Simulation summary

According to r2SCAN, ZrTiSi (I4/mmm) has a formation enthalpy of -0.8 eV/atom.
According to r2SCAN, VRhPd2 (P4/mmm) has a formation enthalpy of -0.3 eV/atom.
At the r2SCAN+rVV10 level, TiF4 (I4/mmm) shows a formation enthalpy of -3.6 eV/atom. Experiment gives TiF4 (amorphous) a formation enthalpy of -1649 kJ/mol.
At the r2SCAN level, Ni6B (Ccce) shows a formation enthalpy of 0.0 eV/atom.
At the PBE level, CsMnCl4 (R-3) shows a formation enthalpy of -1.4 eV/atom.
According to r2SCAN, ScNi4Al (P4/mmm) has a formation enthalpy of -0.5 eV/atom.
According to r2SCAN+D4, (C4H6O2)(Cl2) (P-1) has a formation enthalpy of -0.3 eV/atom.
According to vdW-DF3-opt2, InAlTe3 (C2/m) has a formation enthalpy of -0.3 eV/atom.
At the PBE level, MgGa2Se4 (I-4) shows a formation enthalpy of -0.8 eV/atom.
According to r2SCAN, Ba2CaSi2O7 (P-421m) has a formation enthalpy of -3.3 eV/atom.
At the r2SCAN level, LiYCoGa5 (P4/nmm) shows a formation enthalpy of -0.4 eV/atom.
At the r2SCAN+rVV10 level, LiCaH3 (Pm-3m) shows a formation enthalpy of -0.6 eV/atom.
According to HSEsol, chalcopyrite copper gallium sulfide (I-42d) has a formation enthalpy of -0.8 eV/atom.
At the r2SCANh level, Cs2PbPdCl6 (Fm-3m) shows a formation enthalpy of -1.6 eV/atom.
According to r2SCAN+rVV10, BeSnF4 (P21/m) has a formation enthalpy of -3.0 eV/atom.
At the r2SCAN level, CaN (C2/m) shows a formation enthalpy of -0.9 eV/atom.
At the r2SCAN+U level, Fe2V3O8 (Cm) shows a formation enthalpy of -2.2 eV/atom.
At the HSEsol level, CsCl-type tin(II) telluride shows a formation enthalpy of 0.0 eV/atom. When SnTe (NaCl structure (B1), Fm-3m) is measured, the formation enthalpy is -61.2 kJ/mol (298 K).
According to r2SCAN, delafossite CuGaO2 (R-3m) has a formation enthalpy of -1.5 eV/atom.
At the r2SCAN level, rubidium strontium fluoride (Pnma) shows a formation enthalpy of -3.7 eV/atom.
According to vdW-DF3-opt2, 1T-HfS2 (P-3m1) has a formation enthalpy of -1.6 eV/atom.
At the r2SCAN level, HgIr2O6 (C2/m) shows a formation enthalpy of -0.7 eV/atom.
At the r2SCAN level, LaGaSi (I41md) shows a formation enthalpy of -0.8 eV/atom.
At the r2SCANh level, MgAl2SnP4 (I-4) shows a formation enthalpy of -0.6 eV/atom.